DFT results

Al2Si2SbP [Pm], 1 + 1 superlattice | HSE06 hybrid DFT | P–neighbour distance averaged over the 4 closest atoms 2.383 angstrom | Sb–neighbour distance averaged over the 4 closest atoms 2.587 angstrom